Within r²SCAN, the (110) surface of intermetallic La3Cu in P4/mmm (10.3 Å thick layer) is found to have a γ_surf of 0.72 J m⁻².
The (001) surface of Ca2BiF in P4/nmm (8.8 Å film) was studied in HSEsol+SOC (remark: doubtful: it includes the strain energy of another functional's geometry), where its γ_surf equals 0.49 J m⁻².
The (111) surface of L12 Fe3Ni in Pm-3m (6.0 Å film) was studied in EAM (force field), where its γ_surf equals 1.62 J m⁻².
The (100) surface of InAl2NP2 in Imm2 (5.6 Å thick layer) was studied in GGA-PBEsol, where its γ_surf equals 1.06 J m⁻².